Calculated properties

O$_{3}$PbZr (space group P4mm) by PBE -> directional harmonic mean hole mass ⟨1/m$_{h}$*⟩⁻¹ 0.578 mₑ
willemite-II N$_{4}$Si$_{3}$, +2.4% uniaxial strain along [111] by RPBE (remark: doubtful) -> directional harmonic mean hole mass ⟨1/m$_{h}$*⟩⁻¹ 1.352 mₑ
SSeSn (space group C2/m), +0.5% uniaxial strain along [010] by r2SCAN+rVV10 (remark: doubtful) -> directional harmonic mean hole mass ⟨1/m$_{h}$*⟩⁻¹ 0.737 mₑ
cubic AlP, +0.8% biaxial strain in the (001) plane by PBE+D3(BJ) -> directional harmonic mean hole mass ⟨1/m$_{h}$*⟩⁻¹ 0.412 mₑ, E(ε) − E(0) 1.061 meV atom⁻¹, mean in-plane stress σ$_{∥}$ (positive = tensile) 1.027 GPa
zinc-blende InP (space group F-43m), +2% biaxial strain in the (001) plane by SCAN -> directional harmonic mean hole mass ⟨1/m$_{h}$*⟩⁻¹ 0.105 mₑ [experiment: unstrained InP (F-43m): hole mass = 0.4 m_e (averaged)]
BAlN2 (space group P-4m2) by revTPSS (remark: doubtful) -> directional harmonic mean hole mass ⟨1/m$_{h}$*⟩⁻¹ 0.694 mₑ
ordered AlP$_{0.25}$As$_{0.75}$ (space group Pmm2), -0.8% biaxial strain in the (001) plane by PBE (remark: doubtful) -> directional harmonic mean hole mass ⟨1/m$_{h}$*⟩⁻¹ 0.270 mₑ
CuSbI4 (space group P2/m) by vdW-DF2 (remark: doubtful) -> directional harmonic mean hole mass ⟨1/m$_{h}$*⟩⁻¹ 1.089 mₑ
ordered Sn$_{0.375}$Si$_{0.625}$ (space group P-43m) by r2SCAN -> directional harmonic mean hole mass ⟨1/m$_{h}$*⟩⁻¹ 0.162 mₑ
ordered Cd$_{0.5}$Zn$_{0.5}$S (space group P6$_{3}$mc), +2% biaxial strain in the (10-10) plane, other dimensions held by PBEsol -> directional harmonic mean hole mass ⟨1/m$_{h}$*⟩⁻¹ 0.366 mₑ, E(ε) − E(0) 7.552 meV atom⁻¹, mean in-plane stress σ$_{∥}$ (positive = tensile) 2.912 GPa
MgSe (space group P63mc), on the lattice of MgS by r2SCAN -> directional harmonic mean hole mass ⟨1/m$_{h}$*⟩⁻¹ 0.630 mₑ
Cd$_{2}$Mg$_{2}$Se$_{3}$Te (space group P3m1) by PBE+D3(BJ) -> directional harmonic mean hole mass ⟨1/m$_{h}$*⟩⁻¹ 0.386 mₑ